| compound | space group | system | theory | result |
|---|---|---|---|---|
| IrCo4Pt2 | R3m, No. 160 | - | r2SCAN | net magnetic moment μ 1.2 Bohr magnetons per atom |
| SnO | Pmn2_1, No. 31 | -1.5% biaxial strain in the (100) plane, other dimensions held | r2SCAN+D3(BJ) | effective mass of electrons 0.33 m_e |